r2SCAN run on an As vacancy near the interface of Al2O3 on Ga-terminated GaAs(001), 4.7 Å into the GaAs from interface 1, the upper cation-terminated (001) face of GaAs against Al2O3, at a site bonded to 4 Ga (remark: one site in one model; one charge is only metastable; the same calculation in HSE06 missed its lab check) finished: +2/+1 trap level above the GaAs valence band edge = -0.46 eV
r2SCAN run on As replacing Ga near the interface between a HfO₂ overlayer and GaAs(110), 1.1 Å into the GaAs from interface 2, the lower (110) face of GaAs against HfO2, at a site bonded to 3 As + 1 O (remark: one site in one model; one charge is only metastable; includes a wider rearrangement of the stack; the defect moves or rebonds away from this site; not converged with the cell's size; the same calculation in HSE06 missed its lab check) finished: -2/-3 trap level above the GaAs valence band edge = 1.17 eV, -2/-4 trap level above the GaAs valence band edge = 1.20 eV, -3/-4 trap level above the GaAs valence band edge = 1.22 eV
HSE06 run on vacant As site close to the coherent, pseudomorphic Al₀.₂₅Ga₀.₇₅As/GaAs(001) interface, 7.8 Å into the Al0.25Ga0.75As from interface 2, at a site bonded to 1 Al + 3 Ga (remark: one site in one model; not converged with the cell's size; this method missed its lab check) finished: -1/-3 trap level above the GaAs valence band edge = 1.12 eV, depth of the (-1/-3) level below the GaAs conduction band minimum = 0.13 eV, -1/-3 trap level above the Al₀.₂₅Ga₀.₇₅As valence band edge = 1.26 eV, depth of the (-1/-3) level below the Al₀.₂₅Ga₀.₇₅As conduction band minimum = 0.32 eV